{"compound": "orthorhombic CaYCu2Ga", "space_group": "#44", "method": "r2SCAN", "formation energy [eV/atom]": -0.4}
{"compound": "trigonal ordered Hf1.5Zr0.5InC", "space_group": "#164", "system": "P-3m1 order with 17% unlike pairs", "method": "BEEF-vdW", "remark": "doubtful: it includes the strain energy of another functional's geometry", "formation energy [eV/atom]": -0.7}
{"compound": "tetragonal CrSn3", "space_group": "#139", "method": "r²SCAN+rVV10", "remark": "doubtful: it includes the strain energy of another functional's geometry", "formation energy [eV/atom]": 0.3}
{"compound": "Cu2AlGaSe4", "space_group": "I-4", "method": "r2SCAN", "formation energy [eV/atom]": -0.7}
{"compound": "Mg3Au4Al", "space_group": "I4/mmm", "method": "HSE06", "formation energy [eV/atom]": -0.5}
{"compound": "monoclinic Y3GeS2", "space_group": "#15", "method": "PBEsol", "formation energy [eV/atom]": -1.8}
{"compound": "monoclinic Ir2Tl5", "space_group": "#15", "method": "PET-OMat-S (machine-learned potential)", "formation energy [eV/atom]": 0.3}
{"compound": "ZrPdSi", "space_group": "Pnma", "method": "PBEsol", "formation energy [eV/atom]": -1.1}
{"compound": "In4GaP2Sb3", "space_group": "C2", "method": "PET-OMat-S (machine-learned potential)", "formation energy [eV/atom]": 0.1}
{"compound": "hexagonal CeSF (cerium fluorosulfide)", "space_group": "#194", "method": "PBEsol", "formation energy [eV/atom]": -2.9}
{"compound": "Cu2OCl2", "space_group": "Fddd", "method": "PBEsol", "formation energy [eV/atom]": -0.6, "lab value": "formation enthalpy = -90 kcal/mol (single crystal, 298 K)"}
{"compound": "monoclinic CuZnP2O7", "space_group": "#15", "method": "PBEsol", "formation energy [eV/atom]": -1.9}
{"compound": "trigonal ordered Cd0.5Hg0.5Se0.5Te0.5", "space_group": "#156", "method": "PBEsol", "formation energy [eV/atom]": -0.3}
{"compound": "rhombohedral TaNb5P6", "space_group": "#146", "method": "LDA", "remark": "doubtful: it includes the strain energy of another functional's geometry", "formation energy [eV/atom]": -0.2}
{"compound": "monoclinic ordered MoBr3.5Cl0.5", "space_group": "#8", "method": "r2SCAN", "remark": "doubtful: it includes the strain energy of another functional's geometry", "formation energy [eV/atom]": -0.8}
{"compound": "hexagonal AsSb", "space_group": "#186", "method": "MACE-MPA-0 (machine-learned potential)", "remark": "doubtful: it includes the strain energy of another functional's geometry", "formation energy [eV/atom]": 0.2}